crystal, system, method, zero-point correction to the activation barrier (from the adsorbed state) [eV], zero-point correction to the transition-state energy (relative to the separated reactants) [eV], zero-point correction to the adsorption energy before reaction [eV], zero-point correction to the reaction energy (from the separated reactants to the separated products) [eV]
(111)-oriented silicon in which every top surface atom carries one H atom, "etch step (*Si)GeH2F + H2O(g) → *SiH + GeH2F(OH)(g) (H2O breaking the last Ge-Si back bond), 1.15 nm² surface cell", r²SCAN+rVV10, -0.08, -0.02, 0.06, -0.01